Calculated properties

1. HfPtSe4, ultrathin sheet: DFT-PBEsol a 3.711 angstrom, unit cell dimension b 12.26 angstrom, average nearest-neighbor distance 2.558 angstrom, thickness between the outermost atoms 3.388 angstrom, mean interatomic distance between selenium and its 3 nearest neighbouring atoms 2.585 angstrom
2. HgZnSTe (P3m1), Al substituting for Hg (next to 4 S), 1 in 8: DFT-PBEsol a 4.230 angstrom, c-axis length 13.66 angstrom, average bond length at the dopant site (4 nearest neighbors) 2.319 angstrom, change in average atomic volume -0.753 %
3. C2Ge5Si (P3m1, trigonal): DFT-PBEsol a 3.587 angstrom, c-axis length 12.03 angstrom
4. Se2TaTe2W (P3m1, trigonal), point defect S_Te (next to 3 Ta), 1/8 substitution: r2SCAN+D3(BJ) a 3.472 angstrom, c-axis length 13.49 angstrom, average bond length at the dopant site (3 nearest neighbors) 2.432 angstrom, change in average atomic volume -1.444 %